Simulation summary

low-density non-crystalline InGaZnO4 (mass density 5.24 g/cm³), O atom (bonded to 1 In and 2 Zn; 3.76 Å from the defect) at interstitial H (charge -1; as H on metal; nearest metals In at 1.8 Å, In at 1.9 Å, Zn at 2.6 Å, Ga at 2.8 Å and In at 3.4 Å)
functional: DFT-r2SCAN
remark: not checked against measurements; a learned potential made the glass; usually not the lowest form at this charge; includes a lasting rearrangement of the glass; without the cell's charged background, about 0.2 eV higher per unit of positive charge; with the core hole its sign may differ
O 1s BE shift (initial state only) vs. mean O BE of the defect-free film: -0.69 eV
initial-state chemical shift of the O 1s XPS binding energy from the same atom's defect-free value: -0.19 eV